crystal; space group; method; result
Ra₂CuGe₂O₇; P4̄2₁m, no. 113; r2SCAN+U; "mean Bader charge (Ra) 1.68 e; mean Bader charge (Cu) 1.23 e; mean Bader charge (Ge) 2.41 e; mean Bader charge (O) -1.34 e"
Cu(PF6)F; Imma; r2SCAN+U; "mean Bader charge (Cu) 1.51 e; mean Bader charge (P) 4.00 e; mean Bader charge (F) -0.79 e"
Mg2CuAuAs2; Pm; r2SCAN; "mean Bader charge (Mg) 1.64 e; mean Bader charge (Cu) -0.44 e; mean Bader charge (Au) -1.14 e; mean Bader charge (As) -0.85 e"
TaV2Ge6; C222; r2SCAN; "mean Bader charge (Ta) 1.00 e; mean Bader charge (V) 0.96 e; mean Bader charge (Ge) -0.49 e"
RbLiSiF₆; P312, no. 149; r2SCAN; "mean Bader charge (Rb) 0.94 e; mean Bader charge (Li) 0.92 e; mean Bader charge (Si) 3.41 e; mean Bader charge (F) -0.88 e"
La₂NI₂Br; C2/m, no. 12; r2SCAN+rVV10; "mean Bader charge (La) 1.87 e; mean Bader charge (N) -1.72 e; mean Bader charge (I) -0.65 e; mean Bader charge (Br) -0.72 e"
Y₃GaS; Cmcm, no. 63; r2SCAN+rVV10; "mean Bader charge (Y) 1.37 e; mean Bader charge (Ga) -2.28 e; mean Bader charge (S) -1.83 e"
Mg4NiRh5; P4/mmm; r2SCAN; "mean Bader charge (Mg) 1.58 e; mean Bader charge (Ni) 0.24 e; mean Bader charge (Rh) -1.31 e"
TlBa2InO5; Ima2; r2SCAN; "mean Bader charge (Tl) 1.38 e; mean Bader charge (Ba) 1.57 e; mean Bader charge (In) 1.93 e; mean Bader charge (O) -1.29 e"
CuAg2Zn4; P1; r2SCAN; "mean Bader charge (Cu) -0.20 e; mean Bader charge (Ag) -0.25 e; mean Bader charge (Zn) 0.18 e"
Ca₈Ir₂Cu; Cm, no. 8; r2SCAN; "mean Bader charge (Ca) 1.13 e; mean Bader charge (Ir) -3.45 e; mean Bader charge (Cu) -2.12 e"
Ca₂Zn₃Ga₄Al; P4̄m2, no. 115; r2SCAN; "mean Bader charge (Ca) 1.39 e; mean Bader charge (Zn) -0.34 e; mean Bader charge (Ga) -0.74 e; mean Bader charge (Al) 1.21 e"